1. ordered Ge3Mo0.5W0.5Co2 in I4/mmm, #139: r²SCAN minimum optical phonon frequency ω_min at the Γ point (imaginary modes negative) 46.61 cm-1